According to rev-vdW-DF2, the band of the Si-O stretch of O bonded to Hf and Si (mixed with the Hf-O stretch of O bonded to Hf and Si; one mode per cell) at the reacting site after the step O-HfCl3* + H2O2 → O-HfCl2(OOH)* + HCl (earlier: HfCl4 binds at O-H and loses Cl as HCl) on α-cristobalite SiO2(101) with 4.9 single silanols per nm² (1.6 nm² cell) (remark: not checked against measurements; the product may have lower forms) has an infrared intensity I⊥ (per cell, field perpendicular to the surface plane) of 340 km/mol.